First-principles data

| Crystal | Space group | System | Theory | Remark | Total magnetic moment per atom [Bohr magnetons per atom] | measured |
|---|---|---|---|---|---|---|
| LaCoCd₅ | #123 | on the lattice of LaCoIn5 | PBEsol+SOC | - | 0.18 | - |
| GdGa3O6 | R3 | - | r²SCANh | - | 0.70 | - |
| Ba₂SnMnO₆ | #225 | - | r2SCAN meta-GGA | not the ground state | 0.30 | - |
| hexagonal FeGe | P6/mmm | -3.6% uniaxial strain along [1-100] | HSEsol | - | 1.28 | unstrained FeGe (B20, P213): saturation moment per atom = 0.5 μB (bulk, field-saturated helimagnet) |